Simulation summary

Task: estimate the PBEsol result for Ca₃BPO₃ [P6₃/mmc, No. 194].
Answer: GH 46.55 GPa, aggregate Young's modulus Y (VRH) 114.3 GPa, c11 165.7 GPa, c12 45.85 GPa and c13 31.79 GPa

Task: estimate the SevenNet-0 (machine-learned potential) result for TaCu₃ [Pm-3m, No. 221].
Answer: GH 49.81 GPa, aggregate Young's modulus Y (VRH) 136.6 GPa, c11 231.7 GPa, c12 149.0 GPa, c44 56.42 GPa and νH 0.371

Q: What does PET-MAD-S 1.6 (machine-learned potential) give for MgCd₂ZnO₄ [P3m1, No. 156]?
A: The GH is 25.49 GPa, the aggregate Young's modulus Y (VRH) is 71.20 GPa, the c11 is 144.6 GPa, the c12 is 89.49 GPa, the c13 is 96.47 GPa and the c33 is 192.7 GPa.

Task: estimate the PET-OMat-S (machine-learned potential) result for CaRh₃SnGe [P-6m2, No. 187].
Answer: GH 52.73 GPa, aggregate Young's modulus Y (VRH) 137.5 GPa, c11 154.7 GPa, c12 71.00 GPa, c13 97.65 GPa and c33 259.7 GPa

Q: What does PET-MAD-S 1.6+D3(BJ) (machine-learned potential) give for AsPTe3 [Cm]?
A: The GH is 17.13 GPa, the aggregate Young's modulus Y (VRH) is 40.98 GPa, the ω_max(Γ) of the simulation cell is 283.6 1/cm, the alloy formation enthalpy from the C2/m parent compounds As₂Te₃ and P₂Te₃ is 5.931 meV atom⁻¹ and the νH is 0.196.

Task: estimate the GFN1-xTB (tight binding) result for Al2PAs [Pmn21].
Answer: GH 33.39 GPa, aggregate Young's modulus Y (VRH) 86.21 GPa, νH 0.291, empirically predicted hardness HV 5.041 GPa, longitudinal sound velocity vl (polycrystalline) 6.051 km s⁻¹ and aggregate shear-wave velocity VS 3.285 km s⁻¹

Q: What does rVV10 give for Tl2Al2SeTe3 [P3m1]?
A: The GH is 11.62 GPa, the aggregate Young's modulus Y (VRH) is 30.05 GPa, the c11 is 48.58 GPa, the c12 is 18.11 GPa, the c13 is 12.98 GPa and the c33 is 35.93 GPa.

Q: What does PBEsol give for Mg₂Zn₃Se₄Te [Imm2, No. 44]?
A: The GH is 20.41 GPa, the aggregate Young's modulus Y (VRH) is 54.39 GPa, the νH is 0.332, the longitudinal sound velocity vl (polycrystalline) is 4.215 km s⁻¹ and the aggregate shear-wave velocity VS is 2.112 km s⁻¹.